Simulation summary

Within r2SCAN ΔSCF, N on O's site next to Zn on Cu's site in Cu2O (space group Pn-3m) (charge 0, atom: Zn with 1 N at 1.83 Å and 1 O at 1.86 Å, part of the defect) (remark: such values missed their lab check, which had only other elements; less sure, as charge may have moved towards the hole) is found to have a ΔE$_B$(Zn 2p) relative to Zn_Cu (q = +1) of -0.81 eV and a final-state contribution to the Zn 2p core-level shift relative to Zn on the Cu site in charge state +1 of -0.13 eV. the reaction Ti(HBr)NBr* → TiNBr* + HBr* on N/Ti-terminated TiN(100) was studied in harmonic transition-state theory on RPBE//rev-vdW-DF2 (remark: freeing the products takes more than this barrier; a reactant or product has no intact minimum), where its base-10 logarithm of the forward reaction rate constant in s⁻¹ at 200 °C equals 10.4, its base-10 logarithm of the forward reaction rate constant in s⁻¹ at 300 °C equals 10.9 and its base-10 logarithm of the forward reaction rate constant in s⁻¹ at 400 °C equals 11.2. Within HISS, the N_O substitutional defect near the SiO$_2$/GaN interface, polar-face model (a-SiO$_2$/GaN(0001) Ga-face, interface 1, 0.7 Å into the a-SiO$_2$, site bonded to 2 Ga and 1 Si) (remark: one site in one model; shallow levels aren't counted) is found to have a stable charge state at the VBM of GaN of 1 e and a stable charge state for the Fermi level at the GaN conduction band minimum of -1 e. Within DD-r2SCAN, the B-C pair (B$_\text{Si}$–C$_\text{i}$) in diamond cubic Si (net magnetization 0 μB (q = +1), 1 μB (q = 0)) (remark: such values missed their lab check) is found to have a lattice relaxation energy in charge state +1, starting from the relaxed structure of charge state 0 of 0.08 eV and a lattice relaxation energy in charge state 0, starting from the relaxed structure of charge state +1 of 0.98 eV. Within r2SCAN on r2SCAN+rVV10 geometries, a Co atom (in a molecule with no bond to the surface; bonded to 5 C and Co; one of 2 alike) of intact adsorbed dicobalt hexacarbonyl tert-butylacetylene on β-Si3N4(0001) with 6.0 NH2 and 6.0 NH per nm² (coverage 0.67 per nm²) (remark: less sure, as electrons probably drifted into a level that the hole pulls down) is found to have a net Bader charge of the core-ionized cobalt atom, core-hole charge included of 0.39 e and an adsorbate Bader electron gain in the core-hole state (overstates charge transfer) of 0.11. the aqueous SiF$_3$-OSi(OH)$_3$ + H$_2$O$_2$ reaction (Si–O cleaved, etchant O–O bond preserved, SiO$_2$ cluster model) (3 extra explicit H2O, [etchant] = 1 M, associative pathway) was studied in LC-ωPBE-D3(BJ)/SMD//B3LYP-D4 (remark: this method missed its lab check), where its Gibbs free energy change for forming the third intermediate (adduct) from the isolated reactants at 25 °C equals 41.9 kJ/mol, its G(TS4) − G(separated reactants) for Si–O cleavage with H transfer at 25 °C equals 59.0 kJ/mol and its free energy of the product complex with respect to the isolated reactants at 25 °C equals 49.9 kJ/mol. Within DD-PBE0 on HSE06 geometries, the Cl-H pair (Cl$_\text{O}$–H$_\text{i}$) in baddeleyite (ZrO$_2$) (charge -1, spin 1/2, on the O site with 3 Zr at a mean 2.09 Å, about C1 symmetry, nucleus: Zr with 6 O at 2.12 to 2.30 Å and 1 Cl at 2.47 Å, with the most spin) (remark: hardly checked against measurements for such a metal; much of the isotropic part may be the PAW potential's error; the isotropic part is numerically unsure by about 3 MHz; the orbital term is left out, and may be large; the isotropic part lacks core polarization) is found to have a ⁹¹Zr isotropic hyperfine coupling constant of 81.4 MHz. Within LAK on r2SCAN geometries, Zn$_2$SnO$_4$ (P$_{4122}$) with substitutional Ce_Sn on 6.25% of Sn sites, 7.7×10²⁰ /cm³ (periodic neutral impurities, r2SCAN lattice of the undoped host, spin-orbit coupling neglected) (remark: not checked against measurements) is found to have a theoretical mean energy of the Ce f level in the gap (above the valence band edge) of 2.29 eV, a theoretical bottom of the Ce f level in the gap (above the valence band edge) of 2.29 eV, a theoretical top of the Ce f level in the gap (above the valence band edge) of 2.29 eV, a filling of the Ce f level in the gap of 0.0 % and a share on Ce of the Ce f level in the gap of 100 %. polar orthorhombic (Pca21) HfO2 with Ca on 6.25% of the cation sites and compensating vacancies on 3.12% of the O sites ((111) film at -2% biaxial strain, one quasi-random Hf30Ca2O62 cell, uniform polarization reversal through the tetragonal structure) was studied in DFT (LDA) (remark: not checked against measurements; the tetragonal structure is distorted), where its polarization switching barrier equals 53.0 meV per formula unit, its energy of the switched state relative to the initial state, with the dopant sites unchanged equals 46.1 meV per formula unit and its spontaneous polarization P$_s$ (half the switched charge along c) equals 49.4 μC/cm2. Within PBEsol on r2SCAN geometries, Ag migration by the vacancy mechanism in NbC (space group Fm-3m) (on Nb's site, paired with a vacancy of Nb) (remark: not checked against measurements; the ideal crystal is unstable in this method; the host rearranges differently round the pair and the lone vacancy) is found to have an E$_b$(solute–vacancy), with E$_b$ > 0 for attraction of 0.55 eV. Ir incorporated on the Ti sublattice in rutile TiO$_2$ (net magnetization 1 μB (q = 0), 0 μB (q = -1)) was studied in hybrid DFT (HSE06) (remark: depends on the cell's size; such values missed their lab check), where its PL band width W(0 K) for electron capture by the 0 state equals 0.43 eV. Within ωB97M-V//ωB97X-D3(BJ), the gas-phase protolysis Cu(iPr-amd) + HN(CH3)2 → Cu(N(CH3)2) + HiPr-amd (HiPr-amd: N,N'-diisopropylacetamidine, iPr-amd: N,N'-diisopropylacetamidinate) is found to have an Eckart tunneling coefficient of the highest-lying transition state at 100 °C of 1, an Eckart tunneling coefficient of the highest-lying transition state at 200 °C of 1, an Eckart tunneling coefficient of the highest-lying transition state at 300 °C of 1 and an Eckart tunneling coefficient of the highest-lying transition state at 400 °C of 1. Within ωB97X-D3(BJ), gaseous Pt(OH)F5 is found to have a molecular dipole moment of 4.29 D. Ce incorporated on the Ta sublattice in ferroelectric LiTaO$_3$ (space group R3c, no. 161) was studied in hybrid DFT (HSE06), where its nearest-neighbour Ce–O distance, charge state -2 equals 2.22 Å and its magnitude of the Ce displacement from its lattice site for defect charge -2 equals 0.11 Å. Within DFT (r2SCAN), vacancy-mediated Sc diffusion in Ru-Al compound RuAl (space group Pm$\bar{3}$m, no. 221) (starting from Sc_Ru + V_Ru, lowest-energy pair with Sc moved to the Al site) (remark: not checked against measurements; the host rearranges differently round the pair and the lone vacancy) is found to have an E$_b$(solute–vacancy), with E$_b$ > 0 for attraction of 0.14 eV. Within r2SCAN+rVV10, the band of the C-C stretch of CH3 bonded to C (mixed with the rock of CH3 bonded to C; the lower in wavenumber of 2 such; 3 modes per cell) at the reacting site after the step O-H* + Hf(OEt)4 → O-Hf(OEt)3* + EtOH on α-cristobalite SiO$_2$(101) surface with 4.9 single silanol groups per nm² (1.6 nm² per periodic cell) (remark: not checked against measurements; the product may have lower forms) is found to have an out-of-plane IR intensity per cell of 17 km/mol. Se incorporated on the O sublattice in B4 ZnO (net magnetization 0 μB (q = +2), 1 μB (q = +1)) was studied in hybrid DFT (HSE06), where its generalized coordinate change ΔQ, charge states +2/+1 equals 9.25 amu^½ Å and its maximum atomic displacement between charge states +2 and +1 equals 0.99 Å. Within rev-vdW-DF2, H$_2$O adsorbed on silicon-terminated PtSi(011) (lattice axes b < a < c) with a precoverage of 7.6 O per nm² (slab cell with a surface area of 1.58 nm²) (remark: the surface itself rearranges; the layer rearranges into a lower form than its reference; the layer has a lower arrangement that the search missed; may include a further rebuilding of the surface) is found to have a nearest-neighbour O_ads–Si_surf distance of 1.88 Å and a max. O-H bond length (adsorbate) of 1.04 Å. Within DFT (r2SCAN), an O atom (bonded to 1 In, 1 Ga and 1 Zn; 3.05 Å from the defect) at interstitial H (charge -1; as a hydroxyl; nearest metals Ga at 2.6 Å, Ga at 2.6 Å, Ga at 2.8 Å, Ga at 3.4 Å and Zn at 3.4 Å) in amorphous In-Ga-Zn oxide (In:Ga:Zn = 2:3:1) (remark: not checked against measurements; a learned potential made the glass; it may ionize in a larger cell; metals trap two of the electrons, and in HSE06 such forms are almost never as stable as charge +1; without the cell's charged background, about 0.2 eV higher per unit of positive charge; with the core hole its sign may differ) is found to have an O 1s BE shift (initial state only) vs. mean O BE of the defect-free film of -0.25 eV and an initial-state ΔBE(O 1s) vs. the same atom without the defect of 0.07 eV. Within hybrid DFT (HSE06), O interstitial near the amorphous ZrO$_2$/amorphous Al$_2$O$_3$ interface (z = 4.9 Å into a-Al$_2$O$_3$ (z = 0 at interface 1), bonding neighbors: q = +2, 2 Al + 1 O, and q = -2, 4 Al) (remark: one site in one model; includes a wider rearrangement of the stack; not converged with the cell's size; this method missed its lab check) is found to have a U_eff (q = 0) of 1.20 eV and a U_eff (q = -1) of -0.57 eV. The Al-F pair (Al$_\text{La}$–F$_\text{O}$) in A-type La$_2$O$_3$ (charge 0, spin 1/2, on the O site with 6 La at a mean 2.73 Å, about C1 symmetry, nucleus: O with 4 La at 2.33 to 2.39 Å, 2.39 Å from the atom with the most spin) was studied in hybrid DFT (HSE06) (remark: the cell is far too small for this state), where its isotropic hyperfine parameter a for ¹⁷O equals -2.04 MHz, its ¹⁷O dipolar hyperfine coupling T (A∥ = a$_{iso}$ + 2T) equals -3.94 MHz, its e²qQ/h for ¹⁷O equals 0.88 MHz, its EFG asymmetry (V$_{xx}$ − V$_{yy}$)/V$_{zz}$ equals 0.59, its spin density integrated over the atom's Voronoi cell equals 0.074 electrons and its net p-electron spin within the atom's projector augmented-wave sphere equals 0.015 electrons. Within ωB97M-V/SMD//B3LYP-D4 with no outer waters, the reaction of [TiO(H$_2$O)$_5$]²⁺ with C$_4$H$_6$O$_5$ in water to give [TiO(C$_4$H$_6$O$_5$)(H$_2$O)$_4$]²⁺ and H$_2$O (ligand, in any protonation state: L-malate) (remark: not checked against measurements, and ωB97M-V/SMD's mean absolute error on binding constants is 9.3 log units) is found to have a decadic logarithm of K$_{eq}$ at 25 °C of -2.3 and a standard free energy of reaction (ΔG°_r, 25 °C) of 13.2 kJ/mol. Within DD-PBE0 on HSE06 geometries, the N-Na pair (N$_\text{O}$–Na$_\text{Mg}$) in magnesium oxide MgO (space group Fm$\bar{3}$m, no. 225) (defect charge +3, electron spin 1/2, point symmetry ~C1) is found to have a total magnesium spin population of 0.03 electrons, a total nitrogen spin population of 0.58 electrons, a total sodium spin population of 0.00 electrons and a total oxygen spin population of 0.39 electrons. Within r2SCAN+rVV10, CoCp(CO)2 adsorbed on Ge(100)-(2×1), with one OH and one H on each dimer, and every OH on the same side of the row (coverage 0.78 × 10¹⁴ cm⁻², molecular state) (remark: not checked against measurements; at best metastable, as a reacted form is lower in r2SCAN+rVV10) is found to have an E$_{ad}$ (negative values indicate attraction to the surface) of -0.65 eV.